First-principles data

With r²SCAN on HSE06 geometries, we obtain for the platinum-antimony pair (Pt_Si–Sb_Si) in Si-I (charge 0, spin 1/2, about Cs symmetry, nucleus: Si with 3 Si at 2.33 to 2.35 Å and 1 Sb at 2.53 Å, 4.07 Å from the atom with the most spin) (remark: the isotropic part lacks core polarization) a ²⁹Si isotropic hyperfine coupling constant of -19.1 MHz and a ²⁹Si anisotropic HFCC A_aniso (A∥ = A_iso + 2A_aniso) of -4.27 MHz.